Relaxed structures from a DFT study of S on C's site at the C core of the basal 90° Shockley partial in SiC (P63mc)

They can include metastable forms and reference structures, such as a clean host or a free molecule. Learned potentials proposed many of the starting structures, and made any amorphous part.

The defect in the dipole's cell (C447SSi448), relaxed in r2SCAN:
896
Lattice="19.5304 -20.1947 -1.4829 17.7455 20.1947 1.5496 0 0 12.3107" pbc="T T T"
C 7.007 -2.988 -0.085
Si 5.305 -2.303 -0.101
C 19.106 -17.969 -0.012
Si 20.889 -17.341 -0.019
C 15.693 -15.424 0.009
C 20.984 -15.449 0
Si 17.458 -14.801 0.008
Si 22.764 -14.814 0.006
C 17.501 -12.906 0.022
C 22.816 -12.915 0.025
Si 15.734 -12.279 0.025
Si 21.036 -12.278 0.025
Si 26.389 -12.296 0.047
C 10.43 -10.421 0.028
C 15.737 -10.397 0.038
C 21.052 -10.387 0.039
C 26.4 -10.389 0.049
Si 13.962 -9.785 0.038
Si 19.27 -9.756 0.041
Si 24.618 -9.733 0.045
C 8.649 -7.958 0.004
Si 10.423 -7.372 0.038
C 31.816 -5.314 0.041
Si 6.934 -4.878 -0.033
Si 28.181 -4.549 0.045
C 33.745 -2.811 0.018
C 28.172 -2.585 0.032
Si 31.97 -2.14 0.018
C 13.941 -7.903 0.052
C 19.249 -7.861 0.055
C 24.616 -7.824 0.054
C 29.974 -7.818 0.054
Si 15.697 -7.262 0.058
Si 21.022 -7.223 0.056
Si 26.401 -7.159 0.056
C 10.415 -5.517 0.061
C 15.643 -5.376 0.078
C 20.965 -5.336 0.069
C 26.384 -5.248 0.061
Si 12.143 -4.829 0.081
Si 17.393 -4.727 0.077
Si 22.738 -4.683 0.068
C 12.084 -2.937 0.125
C 17.274 -2.835 0.094
C 22.612 -2.796 0.079
Si 15.486 -2.221 0.111
Si 20.792 -2.182 0.084
Si 26.208 -2.049 0.077
C 15.251 -0.333 0.137
C 20.554 -0.302 0.091
C 25.783 -0.223 0.13
Si 18.764 0.322 0.098
Si 24.024 0.36 0.098
Si 10.325 -2.421 0.155
Si 13.44 0.276 0.189
C 9.893 -0.575 0.456
C 8.31 -0.587 1.109
C 2.934 -0.319 1.424
Si 4.744 0.276 1.384
Si 18.238 -17.332 1.531
C 23.653 -15.464 1.541
C 18.33 -15.439 1.544
Si 20.103 -14.807 1.544
Si 7.768 -7.366 1.538
C 7.781 -5.501 1.521
C 4.432 -2.888 1.456
Si 7.895 -2.435 1.458
Si 2.705 -2.223 1.461
C 34.895 -0.29 1.537
C 29.662 -0.184 1.493
Si 36.683 0.333 1.529
Si 31.42 0.382 1.527
C 4.911 2.186 1.45
C 31.594 2.276 1.547
Si 33.356 2.879 1.548
C 6.812 4.71 1.512
Si 10.432 10.454 1.545
C 15.801 12.311 1.536
C 21.099 12.279 1.535
Si 17.584 12.931 1.532
Si 22.871 12.873 1.535
Si 12.243 12.986 1.535
C 17.645 14.824 1.514
C 22.907 14.757 1.512
Si 19.431 15.445 1.506
Si 14.099 15.491 1.517
C 19.557 17.347 1.478
Si 17.808 17.994 1.486
Si 14.829 -14.781 1.551
C 14.859 -12.894 1.562
C 20.152 -12.91 1.561
C 25.486 -12.926 1.583
Si 13.09 -12.281 1.564
Si 18.379 -12.28 1.563
Si 23.705 -12.276 1.57
C 13.089 -10.409 1.574
C 18.389 -10.392 1.577
C 23.725 -10.38 1.581
Si 11.314 -9.817 1.57
Si 16.612 -9.765 1.58
Si 21.939 -9.744 1.581
Si 27.293 -9.73 1.592
C 11.303 -7.951 1.578
C 16.588 -7.875 1.595
C 21.927 -7.846 1.593
C 27.297 -7.811 1.593
Si 13.055 -7.306 1.593
Si 18.352 -7.24 1.597
Si 23.707 -7.197 1.595
Si 29.08 -7.151 1.591
C 13.019 -5.427 1.616
C 18.293 -5.354 1.612
C 23.663 -5.306 1.604
C 29.094 -5.226 1.585
Si 9.548 -4.936 1.601
Si 14.755 -4.756 1.621
Si 20.054 -4.709 1.611
Si 25.446 -4.629 1.604
Si 30.925 -4.647 1.578
C 14.651 -2.86 1.649
C 19.928 -2.819 1.623
C 31.008 -2.756 1.563
C 25.342 -2.743 1.616
Si 18.126 -2.201 1.632
Si 34.67 -2.183 1.552
Si 23.483 -2.145 1.619
Si 29.211 -2.021 1.556
C 17.908 -0.315 1.642
C 23.181 -0.277 1.634
Si 21.404 0.336 1.628
C 15.94 2.204 1.639
C 21.241 2.23 1.613
C 26.428 2.382 1.6
Si 17.709 2.838 1.621
Si 22.99 2.869 1.606
Si 28.165 3.002 1.558
C 12.252 4.683 1.604
C 17.617 4.728 1.598
C 22.92 4.758 1.59
C 28.18 4.863 1.565
Si 8.64 5.311 1.581
Si 14.042 5.345 1.599
Si 19.387 5.364 1.591
Si 24.67 5.416 1.584
Si 29.946 5.44 1.564
C 8.638 7.226 1.556
C 13.997 7.248 1.575
C 19.34 7.258 1.574
C 24.643 7.294 1.574
C 29.956 7.316 1.573
Si 12.215 7.883 1.573
Si 17.565 7.881 1.572
Si 22.873 7.884 1.572
Si 28.179 7.908 1.573
C 12.209 9.787 1.553
C 17.551 9.772 1.555
C 22.857 9.762 1.559
Si 15.779 10.412 1.552
Si 21.091 10.389 1.553
Si 26.399 10.367 1.565
C 9.564 -3.1 1.665
Si 12.874 -2.268 1.674
Si 16.109 0.308 1.666
Si 26.642 0.512 1.687
C 10.559 2.095 1.68
Si 12.366 2.785 1.663
Si 6.64 2.871 1.668
C 12.579 -0.378 1.756
Si 10.729 0.172 1.893
Si 7.47 0.191 2.753
C 5.616 -0.366 2.882
Si 6.933 -4.871 3.048
C 7.008 -2.991 2.998
Si 5.328 -2.27 2.98
Si 2.065 0.318 2.978
Si 28.799 0.53 3.017
C 7.681 2.106 2.996
C 2.229 2.213 3
Si 4.014 2.836 3.011
C 20.288 14.803 3.049
Si 22.065 15.404 3.046
C 16.901 17.363 3.031
C 19.103 -17.969 3.067
Si 20.885 -17.341 3.062
C 15.692 -15.424 3.087
C 20.982 -15.448 3.079
Si 17.458 -14.801 3.086
Si 22.763 -14.814 3.085
C 17.501 -12.906 3.1
C 22.814 -12.914 3.103
Si 15.734 -12.279 3.103
Si 21.036 -12.277 3.103
Si 26.391 -12.292 3.128
C 10.43 -10.421 3.106
C 15.737 -10.397 3.116
C 21.052 -10.386 3.117
C 26.4 -10.386 3.128
Si 13.962 -9.785 3.116
Si 19.27 -9.755 3.119
Si 24.618 -9.732 3.123
C 8.649 -7.958 3.082
C 13.941 -7.902 3.13
C 19.249 -7.861 3.133
C 24.616 -7.823 3.132
C 29.974 -7.817 3.131
Si 10.422 -7.369 3.117
Si 15.697 -7.261 3.136
Si 21.021 -7.223 3.134
Si 26.401 -7.159 3.133
C 10.414 -5.514 3.139
C 20.965 -5.336 3.147
C 31.816 -5.314 3.118
C 26.384 -5.248 3.138
Si 22.738 -4.683 3.146
Si 28.181 -4.549 3.123
C 33.745 -2.811 3.095
C 28.172 -2.585 3.11
Si 31.969 -2.14 3.096
C 32.262 -0.261 3.069
Si 34.04 0.348 3.076
C 34.211 2.241 3.084
C 23.858 2.257 3.146
C 29.01 2.397 3.089
Si 25.574 2.948 3.139
Si 30.761 2.932 3.089
C 9.533 4.634 3.124
C 14.942 4.714 3.142
C 20.275 4.738 3.132
C 25.546 4.822 3.124
C 30.816 4.815 3.101
Si 11.335 5.312 3.136
Si 5.911 5.374 3.064
Si 16.721 5.357 3.134
Si 22.036 5.375 3.127
Si 27.303 5.451 3.108
C 11.314 7.228 3.109
C 16.674 7.255 3.114
C 21.996 7.265 3.113
C 27.295 7.32 3.111
Si 9.536 7.883 3.098
Si 14.893 7.881 3.113
Si 20.224 7.879 3.11
Si 25.522 7.899 3.112
C 9.538 9.796 3.083
C 14.884 9.776 3.094
C 20.208 9.765 3.095
C 25.512 9.767 3.105
Si 13.109 10.428 3.09
Si 18.44 10.402 3.091
Si 23.74 10.374 3.096
C 13.128 12.333 3.076
C 18.457 12.298 3.073
C 23.74 12.253 3.079
Si 14.92 12.95 3.072
Si 20.233 12.91 3.07
C 14.978 14.842 3.058
Si 16.776 15.466 3.051
C 15.643 -5.376 3.156
Si 12.142 -4.827 3.159
Si 17.393 -4.727 3.155
C 12.084 -2.936 3.204
C 17.273 -2.835 3.172
C 22.612 -2.796 3.157
Si 10.325 -2.416 3.232
Si 15.484 -2.221 3.189
Si 20.792 -2.182 3.161
Si 26.208 -2.049 3.155
C 15.25 -0.334 3.215
C 20.554 -0.302 3.168
C 25.783 -0.223 3.207
Si 18.764 0.322 3.177
Si 24.024 0.36 3.176
C 13.262 2.172 3.205
C 18.601 2.216 3.162
Si 9.559 2.712 3.159
Si 15.039 2.823 3.178
Si 20.36 2.849 3.151
Si 13.437 0.275 3.271
C 9.895 -0.571 3.524
C 8.307 -0.561 4.172
C 4.436 -2.88 4.528
Si 7.891 -2.403 4.519
Si 2.709 -2.219 4.537
C 2.933 -0.319 4.503
Si 4.748 0.288 4.455
C 4.933 2.185 4.518
C 18.014 19.891 4.547
Si 18.235 -17.332 4.608
C 23.655 -15.465 4.615
C 18.329 -15.439 4.622
Si 14.829 -14.781 4.629
Si 20.101 -14.806 4.62
C 14.859 -12.895 4.64
C 20.151 -12.909 4.638
Si 13.09 -12.281 4.642
Si 18.379 -12.28 4.641
Si 23.708 -12.28 4.646
Si 11.314 -9.817 4.648
Si 7.769 -7.364 4.615
C 7.781 -5.502 4.598
C 31.008 -2.756 4.64
Si 34.669 -2.183 4.63
Si 29.21 -2.021 4.634
C 34.894 -0.291 4.615
C 29.661 -0.184 4.57
Si 36.682 0.333 4.608
Si 31.42 0.382 4.604
C 31.593 2.276 4.625
Si 6.765 2.778 4.555
Si 33.355 2.88 4.625
Si 28.165 3.002 4.636
C 6.819 4.684 4.579
C 28.18 4.863 4.643
Si 8.629 5.304 4.647
Si 29.946 5.439 4.642
C 8.637 7.227 4.634
Si 12.21 7.876 4.648
Si 22.873 7.884 4.649
C 12.208 9.784 4.63
C 17.551 9.772 4.633
C 22.857 9.762 4.637
Si 15.779 10.412 4.63
Si 21.091 10.39 4.631
Si 26.399 10.368 4.643
Si 10.432 10.454 4.623
C 15.801 12.311 4.613
C 21.1 12.279 4.613
Si 17.584 12.931 4.61
Si 22.871 12.874 4.613
Si 12.242 12.986 4.613
C 17.645 14.824 4.592
C 22.908 14.756 4.591
Si 19.431 15.447 4.584
Si 14.098 15.491 4.595
C 19.556 17.347 4.556
Si 17.808 17.994 4.565
C 25.488 -12.936 4.656
C 13.089 -10.409 4.652
C 18.388 -10.392 4.655
C 23.725 -10.382 4.658
Si 16.612 -9.765 4.657
Si 21.94 -9.745 4.659
Si 27.293 -9.728 4.669
C 11.303 -7.95 4.656
C 16.588 -7.875 4.672
C 21.927 -7.846 4.671
C 27.297 -7.809 4.671
Si 13.055 -7.305 4.67
Si 18.351 -7.24 4.674
Si 23.707 -7.197 4.672
Si 29.08 -7.151 4.669
C 13.019 -5.427 4.694
C 18.293 -5.354 4.69
C 23.663 -5.306 4.682
C 29.094 -5.226 4.663
Si 9.544 -4.927 4.678
Si 14.754 -4.756 4.699
Si 20.054 -4.709 4.689
Si 25.446 -4.629 4.681
Si 30.925 -4.647 4.656
C 9.558 -3.09 4.741
C 14.649 -2.86 4.727
C 19.927 -2.819 4.7
C 25.342 -2.743 4.693
Si 18.126 -2.2 4.71
Si 23.483 -2.145 4.696
C 17.907 -0.316 4.72
C 23.181 -0.277 4.712
Si 16.107 0.308 4.744
Si 21.404 0.336 4.706
C 10.511 2.087 4.729
C 15.94 2.203 4.718
C 21.242 2.23 4.691
C 26.428 2.382 4.678
Si 12.315 2.776 4.725
Si 17.709 2.838 4.7
Si 22.99 2.869 4.684
C 12.24 4.676 4.68
C 17.616 4.728 4.676
C 22.92 4.758 4.667
Si 14.031 5.339 4.676
Si 19.386 5.364 4.669
Si 24.67 5.416 4.662
C 13.994 7.244 4.653
C 19.34 7.258 4.652
C 24.643 7.294 4.652
C 29.956 7.316 4.651
Si 17.564 7.881 4.65
Si 28.179 7.908 4.651
Si 12.871 -2.265 4.752
C 12.572 -0.377 4.834
Si 26.642 0.511 4.765
Si 10.71 0.182 4.966
Si 7.486 0.198 5.822
C 5.62 -0.363 5.957
C 7.688 2.101 6.05
C 19.102 -17.969 6.143
Si 20.885 -17.341 6.13
Si 6.934 -4.866 6.12
C 7.01 -2.986 6.067
Si 5.33 -2.264 6.053
C 32.262 -0.261 6.147
Si 2.066 0.32 6.052
Si 28.799 0.53 6.095
C 2.238 2.214 6.073
Si 4.039 2.833 6.063
Si 5.922 5.35 6.116
Si 14.92 12.95 6.15
Si 20.234 12.912 6.148
C 14.978 14.842 6.135
C 20.289 14.805 6.127
Si 22.067 15.411 6.121
Si 16.776 15.466 6.128
C 16.901 17.363 6.108
C 15.692 -15.424 6.165
C 20.982 -15.448 6.154
Si 17.458 -14.801 6.164
Si 22.763 -14.814 6.153
C 17.501 -12.906 6.178
C 22.814 -12.914 6.18
Si 15.734 -12.279 6.181
Si 21.036 -12.278 6.18
Si 26.391 -12.293 6.198
C 10.43 -10.422 6.183
C 15.737 -10.397 6.193
C 21.052 -10.386 6.194
C 26.401 -10.386 6.204
Si 13.962 -9.785 6.193
Si 19.27 -9.755 6.197
Si 24.619 -9.732 6.2
C 8.65 -7.959 6.159
C 13.941 -7.903 6.207
C 19.249 -7.861 6.211
C 24.616 -7.823 6.209
C 29.974 -7.818 6.209
Si 10.422 -7.367 6.193
Si 15.697 -7.261 6.214
Si 21.022 -7.223 6.212
Si 26.401 -7.159 6.211
C 10.412 -5.512 6.215
C 15.643 -5.375 6.233
C 20.965 -5.336 6.224
C 31.816 -5.314 6.196
C 26.384 -5.248 6.216
Si 12.141 -4.826 6.236
Si 17.393 -4.727 6.233
Si 22.738 -4.683 6.224
Si 28.181 -4.549 6.201
C 17.273 -2.834 6.249
C 22.612 -2.796 6.235
C 33.744 -2.811 6.173
C 28.172 -2.585 6.188
Si 20.792 -2.182 6.239
Si 31.969 -2.14 6.173
Si 26.208 -2.049 6.232
C 20.554 -0.302 6.246
Si 34.039 0.348 6.154
C 18.602 2.216 6.239
C 34.209 2.24 6.162
C 23.858 2.257 6.224
C 29.01 2.397 6.167
Si 9.55 2.7 6.221
Si 20.361 2.849 6.228
Si 25.574 2.948 6.216
Si 30.761 2.932 6.167
C 9.529 4.63 6.198
C 14.937 4.712 6.218
C 20.275 4.738 6.21
C 25.546 4.822 6.201
C 30.816 4.814 6.178
Si 11.327 5.307 6.209
Si 16.717 5.356 6.211
Si 22.037 5.375 6.204
Si 27.303 5.451 6.185
C 11.312 7.225 6.187
C 16.672 7.254 6.191
C 21.996 7.265 6.19
C 27.295 7.32 6.189
Si 9.535 7.881 6.173
Si 14.891 7.879 6.189
Si 20.224 7.879 6.188
Si 25.522 7.899 6.189
C 9.538 9.796 6.161
C 14.883 9.775 6.171
C 20.208 9.765 6.172
C 25.512 9.766 6.182
Si 13.108 10.426 6.166
Si 18.441 10.402 6.169
Si 23.74 10.375 6.174
C 13.128 12.332 6.153
C 18.458 12.299 6.151
C 23.74 12.253 6.156
C 12.082 -2.935 6.282
Si 10.323 -2.415 6.309
Si 15.483 -2.221 6.266
C 15.247 -0.333 6.293
C 25.783 -0.223 6.285
Si 13.43 0.277 6.344
Si 18.764 0.322 6.254
Si 24.024 0.36 6.253
C 13.244 2.171 6.272
Si 15.027 2.821 6.251
C 9.892 -0.576 6.608
C 8.305 -0.564 7.252
Si 4.748 0.287 7.519
C 4.434 -2.882 7.602
Si 7.888 -2.408 7.588
Si 2.708 -2.22 7.612
C 2.932 -0.32 7.579
C 29.661 -0.184 7.648
C 4.933 2.184 7.588
Si 6.766 2.775 7.565
C 6.819 4.682 7.65
C 19.556 17.347 7.632
Si 17.808 17.994 7.641
C 18.013 19.892 7.625
Si 18.238 -17.332 7.686
C 23.653 -15.465 7.689
C 18.33 -15.439 7.699
Si 14.829 -14.781 7.706
Si 20.103 -14.807 7.697
C 14.859 -12.895 7.718
C 20.152 -12.91 7.716
C 25.487 -12.928 7.73
Si 13.09 -12.281 7.719
Si 18.379 -12.28 7.719
Si 23.705 -12.277 7.722
C 13.089 -10.409 7.729
C 18.389 -10.392 7.733
C 23.725 -10.381 7.736
Si 11.314 -9.817 7.725
Si 16.612 -9.766 7.735
Si 21.939 -9.744 7.736
Si 27.293 -9.73 7.746
C 11.303 -7.95 7.732
C 16.588 -7.875 7.75
C 21.927 -7.846 7.748
C 27.297 -7.811 7.749
Si 7.769 -7.367 7.69
Si 13.055 -7.306 7.747
Si 23.707 -7.197 7.75
Si 29.08 -7.151 7.747
C 7.781 -5.505 7.672
C 29.094 -5.226 7.74
Si 30.925 -4.647 7.733
C 31.008 -2.756 7.718
Si 34.669 -2.183 7.707
Si 29.21 -2.021 7.712
C 34.893 -0.291 7.692
Si 36.681 0.332 7.684
Si 31.42 0.382 7.682
C 31.593 2.275 7.703
Si 33.355 2.879 7.703
Si 28.165 3.002 7.714
C 22.92 4.758 7.745
C 28.18 4.863 7.721
Si 8.628 5.303 7.713
Si 19.386 5.363 7.745
Si 24.67 5.416 7.739
Si 29.946 5.439 7.72
C 8.637 7.226 7.711
C 13.994 7.243 7.73
C 19.34 7.258 7.729
C 24.643 7.294 7.729
C 29.956 7.316 7.729
Si 12.21 7.876 7.723
Si 17.564 7.881 7.727
Si 22.873 7.884 7.727
Si 28.18 7.908 7.728
C 12.208 9.783 7.707
C 17.551 9.772 7.71
C 22.857 9.761 7.714
Si 15.779 10.412 7.706
Si 21.091 10.39 7.708
Si 26.399 10.367 7.72
Si 10.432 10.453 7.7
C 15.801 12.311 7.691
C 21.1 12.28 7.69
Si 17.584 12.931 7.687
Si 22.872 12.875 7.69
Si 12.242 12.986 7.69
C 17.645 14.824 7.669
C 22.909 14.758 7.667
Si 19.431 15.447 7.661
Si 14.098 15.491 7.672
Si 18.352 -7.24 7.752
C 13.019 -5.427 7.771
C 18.293 -5.354 7.768
C 23.663 -5.306 7.76
Si 9.544 -4.929 7.755
Si 14.754 -4.756 7.776
Si 20.054 -4.709 7.766
Si 25.446 -4.629 7.759
C 9.556 -3.091 7.821
C 14.649 -2.86 7.804
C 19.927 -2.819 7.778
C 25.342 -2.743 7.771
Si 12.872 -2.266 7.829
Si 18.126 -2.2 7.787
Si 23.483 -2.145 7.774
C 17.907 -0.316 7.797
C 23.181 -0.277 7.789
Si 16.107 0.308 7.819
Si 21.404 0.336 7.784
Si 26.642 0.511 7.842
C 10.509 2.084 7.809
C 15.94 2.203 7.79
C 21.242 2.23 7.768
C 26.428 2.382 7.756
Si 12.314 2.775 7.797
Si 17.708 2.838 7.775
Si 22.99 2.869 7.761
C 12.24 4.675 7.756
C 17.616 4.727 7.752
Si 14.03 5.338 7.751
C 12.571 -0.378 7.913
Si 10.71 0.18 8.042
Si 7.476 0.186 8.881
C 5.617 -0.369 9.03
C 6.999 -3.005 9.131
Si 5.324 -2.274 9.126
Si 2.062 0.317 9.124
C 7.68 2.1 9.103
C 2.229 2.213 9.146
Si 4.014 2.836 9.114
C 19.106 -17.969 9.222
Si 20.889 -17.341 9.212
C 15.693 -15.424 9.242
C 20.984 -15.449 9.233
Si 17.458 -14.801 9.241
Si 22.764 -14.814 9.232
C 8.649 -7.959 9.237
Si 6.928 -4.882 9.191
C 32.262 -0.261 9.225
Si 34.04 0.348 9.231
Si 28.799 0.53 9.172
C 34.211 2.24 9.24
C 29.01 2.397 9.245
Si 30.761 2.932 9.245
Si 5.912 5.371 9.169
Si 9.536 7.881 9.248
C 9.538 9.795 9.239
C 14.884 9.776 9.248
C 20.208 9.765 9.25
Si 13.109 10.427 9.243
Si 18.44 10.402 9.246
C 13.128 12.333 9.23
C 18.458 12.298 9.228
C 23.74 12.252 9.233
Si 14.92 12.95 9.227
Si 20.233 12.911 9.225
C 14.978 14.842 9.213
C 20.288 14.804 9.204
Si 22.065 15.41 9.196
Si 16.776 15.466 9.205
C 16.9 17.363 9.185
C 17.501 -12.906 9.256
C 22.816 -12.915 9.257
Si 15.734 -12.279 9.258
Si 21.036 -12.278 9.258
Si 26.389 -12.296 9.279
C 10.43 -10.422 9.261
C 15.737 -10.397 9.271
C 21.052 -10.387 9.272
C 26.401 -10.39 9.283
Si 13.962 -9.785 9.271
Si 19.27 -9.756 9.274
Si 24.618 -9.733 9.278
C 13.941 -7.903 9.285
C 19.249 -7.861 9.288
C 24.617 -7.824 9.287
C 29.974 -7.818 9.287
Si 10.422 -7.37 9.269
Si 15.697 -7.261 9.291
Si 21.022 -7.223 9.29
Si 26.401 -7.159 9.289
C 10.414 -5.515 9.291
C 15.643 -5.376 9.311
C 20.965 -5.336 9.302
C 31.816 -5.314 9.273
C 26.384 -5.248 9.294
Si 12.143 -4.829 9.313
Si 17.393 -4.727 9.31
Si 22.738 -4.683 9.302
Si 28.181 -4.549 9.278
C 17.273 -2.835 9.327
C 22.612 -2.796 9.313
C 33.745 -2.811 9.251
C 28.172 -2.585 9.265
Si 15.485 -2.221 9.343
Si 20.792 -2.182 9.316
Si 31.969 -2.14 9.251
Si 26.208 -2.05 9.31
C 20.554 -0.302 9.323
Si 18.764 0.322 9.331
Si 24.024 0.36 9.331
C 13.259 2.171 9.34
C 18.601 2.216 9.315
C 23.858 2.257 9.302
Si 9.557 2.713 9.288
Si 15.037 2.822 9.323
Si 20.36 2.849 9.305
Si 25.574 2.948 9.294
C 9.532 4.632 9.273
C 14.941 4.713 9.294
C 20.275 4.738 9.287
C 25.546 4.822 9.279
C 30.816 4.815 9.256
Si 11.335 5.311 9.283
Si 16.72 5.357 9.287
Si 22.036 5.375 9.282
Si 27.303 5.451 9.263
C 11.313 7.227 9.265
C 16.674 7.254 9.268
C 21.996 7.265 9.268
C 27.295 7.32 9.266
Si 14.892 7.88 9.264
Si 20.224 7.879 9.265
Si 25.522 7.899 9.267
C 25.512 9.766 9.26
Si 23.74 10.374 9.251
C 12.086 -2.937 9.359
Si 10.329 -2.422 9.385
C 15.249 -0.334 9.37
C 25.783 -0.223 9.363
Si 13.436 0.276 9.419
C 9.89 -0.582 9.699
C 8.311 -0.606 10.293
Si 6.636 2.856 10.457
Si 7.888 -2.474 10.645
Si 4.737 0.274 10.583
C 4.43 -2.891 10.677
Si 2.704 -2.224 10.689
C 2.929 -0.321 10.654
C 29.662 -0.184 10.726
C 4.905 2.181 10.656
C 6.812 4.696 10.717
C 17.645 14.824 10.747
C 22.905 14.751 10.743
Si 19.431 15.446 10.738
Si 14.098 15.491 10.75
C 19.555 17.346 10.709
Si 17.807 17.994 10.718
C 18.012 19.891 10.702
Si 18.239 -17.332 10.764
C 23.654 -15.466 10.77
C 18.331 -15.439 10.777
Si 14.83 -14.781 10.784
Si 20.104 -14.807 10.776
C 14.859 -12.895 10.795
C 20.153 -12.91 10.794
C 25.489 -12.94 10.811
Si 13.09 -12.281 10.797
Si 18.379 -12.28 10.796
Si 23.707 -12.281 10.801
C 13.089 -10.409 10.807
C 18.389 -10.392 10.81
C 23.726 -10.384 10.814
Si 11.314 -9.818 10.803
Si 16.612 -9.766 10.813
Si 21.94 -9.746 10.814
Si 27.292 -9.73 10.824
C 11.303 -7.951 10.81
C 16.588 -7.875 10.827
C 21.928 -7.847 10.826
C 27.297 -7.811 10.826
Si 7.768 -7.367 10.769
Si 13.055 -7.306 10.825
Si 18.352 -7.241 10.83
Si 23.707 -7.197 10.828
Si 29.08 -7.151 10.824
C 7.78 -5.503 10.751
C 13.019 -5.428 10.849
C 18.293 -5.354 10.845
C 23.663 -5.307 10.837
C 29.094 -5.226 10.818
Si 9.549 -4.94 10.833
Si 20.054 -4.709 10.844
Si 25.446 -4.629 10.837
Si 30.925 -4.647 10.811
C 31.008 -2.756 10.796
C 25.342 -2.743 10.849
Si 34.67 -2.183 10.785
Si 29.211 -2.021 10.789
C 34.895 -0.291 10.77
Si 36.682 0.332 10.762
Si 31.42 0.382 10.76
C 21.241 2.23 10.846
C 31.594 2.276 10.781
C 26.428 2.382 10.833
Si 22.99 2.869 10.839
Si 33.355 2.879 10.781
Si 28.165 3.002 10.792
C 12.25 4.682 10.833
C 17.616 4.728 10.83
C 22.92 4.758 10.823
C 28.18 4.863 10.798
Si 8.638 5.305 10.782
Si 14.041 5.344 10.827
Si 19.387 5.364 10.823
Si 24.67 5.416 10.817
Si 29.946 5.439 10.797
C 8.637 7.222 10.79
C 13.997 7.247 10.807
C 19.34 7.258 10.807
C 24.643 7.294 10.807
C 29.956 7.316 10.806
Si 12.215 7.883 10.797
Si 17.564 7.881 10.804
Si 22.873 7.884 10.805
Si 28.179 7.908 10.806
C 12.209 9.786 10.784
C 17.551 9.772 10.788
C 22.857 9.761 10.792
Si 15.779 10.412 10.784
Si 21.09 10.389 10.786
Si 26.399 10.367 10.798
Si 10.432 10.454 10.777
C 15.801 12.311 10.768
C 21.098 12.278 10.767
Si 17.584 12.931 10.764
Si 22.87 12.871 10.766
Si 12.243 12.986 10.767
Si 14.755 -4.757 10.854
C 9.563 -3.103 10.896
C 14.651 -2.86 10.882
C 19.928 -2.819 10.856
Si 12.875 -2.268 10.907
Si 18.126 -2.201 10.865
Si 23.483 -2.145 10.852
C 17.908 -0.315 10.875
C 23.181 -0.277 10.867
Si 16.109 0.308 10.897
Si 21.404 0.336 10.861
Si 26.642 0.511 10.92
C 10.552 2.091 10.874
C 15.94 2.204 10.868
Si 12.36 2.782 10.863
Si 17.709 2.838 10.853
C 12.578 -0.378 10.99
Si 10.727 0.174 11.128
Si 7.442 -0.13 11.921
C 5.588 -0.397 12.102
Si 2.066 0.319 12.206
Si 28.799 0.53 12.25
S 7.713 2.08 12.208
C 2.242 2.213 12.229
Si 4.031 2.843 12.219
C 32.262 -0.261 12.302
Si 34.04 0.348 12.309
C 34.212 2.241 12.317
C 29.01 2.397 12.322
Si 30.761 2.932 12.322
C 30.816 4.815 12.334
Si 5.91 5.353 12.269
Si 27.302 5.451 12.341
C 11.32 7.24 12.343
C 16.674 7.255 12.346
C 21.996 7.265 12.346
C 27.295 7.32 12.344
Si 9.536 7.883 12.328
Si 14.894 7.882 12.344
Si 20.224 7.879 12.343
Si 25.521 7.899 12.344
C 9.538 9.795 12.317
C 14.884 9.777 12.326
C 20.208 9.765 12.328
C 25.512 9.767 12.338
Si 13.109 10.428 12.322
Si 18.44 10.402 12.324
Si 23.739 10.374 12.329
C 13.128 12.333 12.308
C 18.457 12.298 12.306
C 23.739 12.252 12.311
Si 14.92 12.95 12.305
Si 20.232 12.91 12.303
C 14.978 14.842 12.291
C 20.287 14.802 12.281
Si 22.063 15.402 12.272
Si 16.776 15.466 12.283
C 16.901 17.363 12.264
C 13.259 2.174 12.428
C 18.601 2.216 12.394
C 23.857 2.257 12.379
Si 9.858 2.808 12.411
Si 15.04 2.823 12.406
Si 20.36 2.849 12.383
Si 25.574 2.948 12.372
C 9.555 4.657 12.359
C 14.942 4.715 12.373
C 20.275 4.738 12.365
C 25.546 4.822 12.357
Si 11.367 5.34 12.365
Si 16.722 5.358 12.366
Si 22.036 5.375 12.36
C 18.015 19.892 13.78
